Computed values

C49-titanium disilicide, (001) facet, 7.1 Å thick layer / DFT (LDA) / electronic density of states near the Fermi level (within about 0.2 eV) 0.459 states/eV per atom